DFT results

Within r2SCAN meta-GGA, the (211) surface plane of BaPdGa6 (space group P4/mmm) is found to have a work function of 3.58 eV. The (210) surface of rock-salt SnSb (space group Fm-3m) was studied in r2SCAN meta-GGA, where its work function equals 4.42 eV.